Calculated properties

1. gas-phase reaction TeHEt → TeH + Et: PBE0-D3(BJ) Te-C distance to the leaving ligand in the reactant 2.153 Å, total Wiberg-Mayer bond order to the leaving ligand 0.98, relaxed force constant of the bond that breaks 203 N/m, Bader charge on the leaving ligand in the reactant -0.16 e, electronic dissociation energy to unrelaxed fragments 273 kJ/mol
2. gas-phase reaction TeH(vinyl) → TeH + vinyl: PBE0-D3(BJ) Te-C distance to the leaving ligand in the reactant 2.094 Å, total Wiberg-Mayer bond order to the leaving ligand 1.02, relaxed force constant of the bond that breaks 242 N/m, Bader charge on the leaving ligand in the reactant -0.27 e, electronic dissociation energy to unrelaxed fragments 303 kJ/mol